Simulation summary

## BHOH/Ru(0001)
rev-vdW-DF2 results
remark: a bond is so stretched that an adsorbate may be little more than its pieces
d_min(B–Ru), adsorbate B to surface Ru: 2.09 angstrom
d_min(H–Ru), adsorbate H to surface Ru: 1.67 angstrom
d(B–O) in the adsorbate: 1.36 angstrom
d(O–H) in the adsorbate: 0.97 angstrom